Calculated properties

When tetragonal CdCs₃Br₅ in No. 140 is calculated with r2SCAN+rVV10, the ΔHf is -1.74 eV atom⁻¹.
When cubic AuCaLi in No. 216 is calculated with DFT (r2SCAN), the ΔHf is -0.48 eV atom⁻¹.
We ran r2SCAN+U on rhombohedral Fe₅NaO₈ in No. 160 and found that its calculated smallest direct band-gap energy Eg,dir is 1.80 eV.
We ran hybrid DFT (HSE06) on monoclinic AgOCN (silver cyanate) in No. 11 and found that its calculated bandgap energy is 4.44 eV.
We ran DFT (r2SCAN) on cubic IrRh₃Fe₄ in No. 229 and found that its volumetric mass density is 11.19 g cm⁻³, its cohesive energy Ec is 5.48 eV atom⁻¹ and its DOS at the Fermi level is 0.857 per eV per atom.
We ran a test of r2SCAN's magnetic order (no splitting calculated) on tetragonal Cu₄O₃ in No. 141 and found that its mean AM spin splitting at the HSE06 level is 0.000 eV.
When hexagonal MnNi₂Se₃ in No. 187 is calculated with r2SCAN linear response, mean field, the molecular-field Néel point from a linear-response calculation is 727 K.
When tetragonal Fe₃NaN in No. 99 is calculated with DFT (r2SCAN), the magnetic moment is 0.00 μB/atom.
When tetragonal LaCsTe₄ in No. 125 is calculated with hybrid DFT (HSE06), the calculated smallest direct band-gap energy Eg,dir is 1.75 eV.
We ran r2SCAN+U on AgNi2F6 in P21/c and found that its magnetic moment is 0.00 μB/atom.
When cubic CdAl₂Se₄ (cadmium aluminum selenide) in No. 227 is calculated with DFT (r2SCAN), the magnetic moment is 0.00 μB/atom.
When orthorhombic AgGdLaSbTe₂ in No. 63 is calculated with DFT (r2SCAN), the volumetric mass density is 7.18 g cm⁻³, the energy above the convex hull of competing phases is 71 meV atom⁻¹ and the cohesive energy Ec is 4.25 eV atom⁻¹.
We ran DFT (r2SCAN) on tetragonal VNbLiF₆ in No. 102 and found that its mean atomic volume is 11.6 A^3/atom.
We ran DFT (r2SCAN) on monoclinic MnFeO₄H₂ in No. 4 and found that its volumetric mass density is 4.42 g cm⁻³, its energy above the convex hull of competing phases is 16 meV atom⁻¹ and its cohesive energy Ec is 4.55 eV atom⁻¹.
When MgV2F6 in P-31m is calculated with r2SCAN+U, the mean atomic volume is 11.6 A^3/atom.
We ran r2SCAN+rVV10 on orthorhombic CuClF in No. 59 (remark: the magnetic order is undecided) and found that its maximum local magnetic moment is 0.66 μ_B, its magnetic polarization J is 0.00 T and its energy change from FM to the most stable non-FM ordering is -0.9 meV per magnetic atom.